First-principles data

Compound	System	Functional	Remark	Result
Pt(CH2CHCH) adspecies on the Si-terminated (011) surface of PtSi (cell axes b < a < c)	-	rev-vdW-DF2	this method missed its lab check	formation energy (against Pt(s), CH4(g) and H2(g)) 2.43 eV
clean (110) surface of molybdenum	reaction AlEt3 → AlEt2* + Et* (AlEt3 = triethylaluminium) at a full inhibitor layer of aniline (bound by aniline → C6H6N* + ½ H2; 2.6 per nm²), 1.54 nm² cell, gas at 10 Pa	transition-state theory on r2SCAN+rVV10	not checked against measurements; an upper limit; from a constrained structure, not a true saddle; the inhibitors move aside, over an unknown barrier; the true top may be higher; with estimated vibrations	log10 of the prefactor of the reaction from the adsorbed state in s⁻¹ (250 °C) 13.0; log10 of the rate constant of the reaction from the adsorbed state in s⁻¹ (250 °C) -15.4